Simulation summary

At the Meep, on r2SCAN level, Pt4GdCa (F-43m) shows a contrast of the reticle's dense line/space pattern of 96.6 % and a two-pitch best-focus delta of the mask of 6.7 nm.
According to Meep, on r2SCAN, PtCaSr3 (Cm) has a contrast of the reticle's dense line/space pattern of 96.2 % and a two-pitch best-focus delta of the mask of 14.6 nm.